Computed values

Calculations on a perovskite cell of 8 SrZrO₃ units with co-substitution of 1 Zr by Zn and 2 Sr by La (lowest-energy config. found, stress = 0, SG P1, pseudocubic a ≤ b ≤ c) with LDA (remark: not checked against measurements; includes local shifts around the defects) yield a mean polar displacement of Zr along a of 0.001 Å, a mean polar displacement of Zr along b of 0.011 Å and a mean polar displacement of Zr along c of 0.011 Å.